Computed values

HSE06 predicts that WAlSeS$_3$ in Amm2, orthorhombic (remark: doubtful: the cell and its end members may not have kept one structure) has an energy of mixing from WAlS4 and WAlSe4 in the Cmmm structure of 0.909 meV/atom.

SOGGA predicts that WAlSe$_2$S$_2$ in Cmmm, orthorhombic (remark: doubtful: the cell and its end members may not have kept one structure) has an energy of mixing from WAlS4 and WAlSe4 in the Cmmm structure of -24.58 meV/atom.